DFT results

crystal	case	functional	remark	result
amorphous SiO2 with 4.1 OH per nm²	reaction OH* + AcOH → OAc* + H2O (AcOH = acetic acid), 1.45 nm² cell	optB88-vdW//r²SCAN+rVV10	r2SCAN+rVV10 missed its lab check on barriers; one patch of a glass that a learned potential made; the slab has a lower form	transition-state energy relative to the adsorbed state 1.15 eV; transition-state energy referenced to the reactants at infinite separation -0.04 eV
Si(001)-2x1:H	reaction GeH4(g) + H* → GeH3* + H2(g) (exchange with a surface group; the molecule's Ge atom gives one of its own H atoms to the leaving group, and takes the surface's) at a surface Si atom, 2.36 nm² slab cell	ωB97M-V//r²SCAN+rVV10	not checked against measurements	forward reaction barrier from the adsorbed state 2.27 eV; apparent barrier referenced to separated reactants 2.00 eV; barrier for the back reaction of the adsorbed products 2.29 eV; max(Ej − Ei) over all states i and later states j of the reaction path, including the desorbed state 2.27 eV